Simulation summary

transition-state theory on r²SCAN+rVV10 run on bare Ru(0001), (cyclopentadienyl)tris(dimethylamido)hafnium adsorbed on a full inhibitor layer of butylamine (bound by BuNH2 → C4H10N* + ½ H2; 2.5 per nm²), 1.57 nm² cell (remark: not checked against measurements; with estimated vibrations) finished: Arrhenius activation energy of molecular desorption (250 °C) = 0.77 eV, log10 of the prefactor of molecular desorption in s⁻¹ (250 °C) = 19.1, log10 of the rate constant of molecular desorption in s⁻¹ (150 °C) = 9.9, log10 of the rate constant of molecular desorption in s⁻¹ (250 °C) = 11.7, log10 of the rate constant of molecular desorption in s⁻¹ (350 °C) = 12.9
transition-state theory on optB88-vdW//r²SCAN+rVV10 run on clean (110) facet of Mo, HfCl4 adsorbed on a full inhibitor layer of 3-hexyne (bound by hexyne → C6H9* + ½ H2; 3.3 per nm²), 1.54 nm² supercell (remark: not checked against measurements; with estimated vibrations) finished: Arrhenius activation energy of molecular desorption (250 °C) = 0.50 eV, log10 of the rate constant of molecular desorption in s⁻¹ (150 °C) = 10.5, log10 of the rate constant of molecular desorption in s⁻¹ (250 °C) = 11.7, log10 of the rate constant of molecular desorption in s⁻¹ (350 °C) = 12.5